Calculated properties

With r2SCAN+D3(BJ), we obtain for CdSbI (space group P21/m, No. 11) (remark: doubtful) a calculated bandgap of 0.4 eV. Calculations on GaAgS2 (space group R-3m, No. 166) (shear strain of +1.5% between the [11-20] and [1-100] directions) with HISS yield a calculated bandgap of 2.1 eV. When unstrained GaAgS2 (chalcopyrite, I-42d) is measured, the band gap is 2.68 eV.